silver indium telluride (Pma2) | r²SCAN+rVV10 | density: 5.91 g/cm³ | energy above competing phases: 34 meV/atom | cohesive energy: 3.00 eV/atom | states at Fermi level: 0.01 per eV per atom; vs measured: AgInTe2 (I-42d): cohesive energy 2.68 eV per atom (heat of atomization); AgInTe2 (chalcopyrite, I-42d): density 6.12 g/cm³ (X-ray)
fluorosilane (Cmc2$_{1}$) | optB86b-vdW | density: 1.24 g/cm³ | energy above competing phases: 47 meV/atom